Calculated properties

Formula	Theory	Remark	Dissociation energy D_0 [eV]
gas-phase dissociation GaMe2(NiPr2)⁺ → GaMe(NiPr2)⁺ + CH3	ωB97M-V//ωB97X-D3(BJ)	not checked against measurements	1.71